Calculated properties

| Compound | Symmetry | Theory | Result |
|---|---|---|---|
| Sr4Ba2Te5S | P-1, #2 | HSE06 | mean distance from Te to its 6 nearest neighbours 3.389 Å |
| Cd3Pb4Te3Se4 | Cm, #8 | PBEsol | mean distance from Te to its 6 nearest neighbours 3.102 Å |
| Sn2PbCaTeS3 | C2/m, #12 | r2SCAN | mean distance from Te to its 6 nearest neighbours 3.014 Å; mean distance from S to its 6 nearest neighbours 3.014 Å |
| Ca4MgTe3S2 | Imm2 | r2SCAN | mean distance from Te to its 6 nearest neighbours 3.086 Å |
| Pb4Sn2S2TeSe3 | Amm2 | HSE06 | mean distance from Te to its 6 nearest neighbours 3.195 Å |
| CdSn5Te2S4 | C2/m | r2SCAN | mean distance from Te to its 6 nearest neighbours 3.089 Å; mean distance from S to its 6 nearest neighbours 2.939 Å |
| ordered Ba0.75Ca0.25Te0.75Se0.25 | Amm2, #38 | HSE06 | mean distance from Te to its 6 nearest neighbours 3.420 Å |
| ordered PbSnSe0.5Te1.25S0.25 | C2/m, #12 | r2SCAN | mean distance from Te to its 6 nearest neighbours 3.203 Å; mean distance from S to its 6 nearest neighbours 3.040 Å |